formula	symmetry	functional	result
NaInS2	R-3m, rhombohedral	r²SCAN	rms displacement at 298 K (Na, c) 0.123 Å; rms displacement at 298 K (Na, perpendicular to c) 0.134 Å; rms displacement at 298 K (In, c) 0.106 Å; rms displacement at 298 K (In, perpendicular to c) 0.086 Å; rms displacement at 298 K (S, c) 0.095 Å; rms displacement at 298 K (S, perpendicular to c) 0.092 Å
CdZnSeS	P3m1, trigonal	r²SCAN	rms displacement at 298 K (Cd, c) 0.125 Å; rms displacement at 298 K (Cd, perpendicular to c) 0.129 Å; rms displacement at 298 K (Zn, c) 0.116 Å; rms displacement at 298 K (Zn, perpendicular to c) 0.119 Å; rms displacement at 298 K (Se, c) 0.104 Å; rms displacement at 298 K (Se, perpendicular to c) 0.102 Å
CoVO3	P-1	r2SCAN+U	rms displacement at 298 K (Co, a) 0.066 Å; rms displacement at 298 K (Co, b) 0.069 Å; rms displacement at 298 K (Co, c) 0.072 Å; rms displacement at 298 K (V, a) 0.061 Å; rms displacement at 298 K (V, b) 0.061 Å; rms displacement at 298 K (V, c) 0.064 Å
BaCa2Bi2	P-3m1	r2SCAN+rVV10	rms displacement at 298 K (Ba, c) 0.115 Å; rms displacement at 298 K (Ba, perpendicular to c) 0.122 Å; rms displacement at 298 K (Ca, c) 0.123 Å; rms displacement at 298 K (Ca, perpendicular to c) 0.119 Å; rms displacement at 298 K (Bi, c) 0.118 Å; rms displacement at 298 K (Bi, perpendicular to c) 0.112 Å
Ti3O3N2	Cmcm, orthorhombic	r²SCAN	rms displacement at 298 K (Ti, a) 0.064 Å; rms displacement at 298 K (Ti, b) 0.061 Å; rms displacement at 298 K (Ti, c) 0.065 Å; rms displacement at 298 K (O, a) 0.100 Å; rms displacement at 298 K (O, b) 0.073 Å; rms displacement at 298 K (O, c) 0.067 Å
YInS3	P2_1/m, monoclinic	r2SCAN+rVV10	rms displacement at 298 K (S, a) 0.124 Å; rms displacement at 298 K (S, b) 0.106 Å; rms displacement at 298 K (S, c) 0.131 Å
MgZnO2	Pna2_1, orthorhombic	r²SCAN	rms displacement at 298 K (Mg, a) 0.077 Å; rms displacement at 298 K (Mg, b) 0.078 Å; rms displacement at 298 K (Mg, c) 0.085 Å; rms displacement at 298 K (Zn, a) 0.081 Å; rms displacement at 298 K (Zn, b) 0.080 Å; rms displacement at 298 K (Zn, c) 0.085 Å
Pu2Pd2In	P4/mbm, tetragonal	r²SCAN	rms displacement at 298 K (Pu, c) 0.089 Å; rms displacement at 298 K (Pu, perpendicular to c) 0.098 Å; rms displacement at 298 K (Pd, c) 0.110 Å; rms displacement at 298 K (Pd, perpendicular to c) 0.106 Å; rms displacement at 298 K (In, c) 0.125 Å; rms displacement at 298 K (In, perpendicular to c) 0.096 Å
Ca2ZnMoO6	R3, rhombohedral	r²SCAN	rms displacement at 298 K (Ca, c) 0.106 Å; rms displacement at 298 K (Ca, perpendicular to c) 0.089 Å; rms displacement at 298 K (Zn, c) 0.087 Å; rms displacement at 298 K (Zn, perpendicular to c) 0.079 Å; rms displacement at 298 K (Mo, c) 0.070 Å; rms displacement at 298 K (Mo, perpendicular to c) 0.066 Å
Al2BiAs	I-42d	r2SCAN+rVV10	rms displacement at 298 K (Al, c) 0.104 Å; rms displacement at 298 K (Al, perpendicular to c) 0.104 Å; rms displacement at 298 K (Bi, c) 0.102 Å; rms displacement at 298 K (Bi, perpendicular to c) 0.098 Å; rms displacement at 298 K (As, c) 0.092 Å; rms displacement at 298 K (As, perpendicular to c) 0.095 Å
CuPtO2	Pmna	r²SCAN	rms displacement at 298 K (O, a) 0.065 Å; rms displacement at 298 K (O, b) 0.076 Å; rms displacement at 298 K (O, c) 0.077 Å
BaCuMgF7	P2_1/c, monoclinic	r²SCAN	rms displacement at 298 K (Ba, a) 0.096 Å; rms displacement at 298 K (Ba, b) 0.091 Å; rms displacement at 298 K (Ba, c) 0.093 Å; rms displacement at 298 K (Cu, a) 0.077 Å; rms displacement at 298 K (Cu, b) 0.075 Å; rms displacement at 298 K (Cu, c) 0.075 Å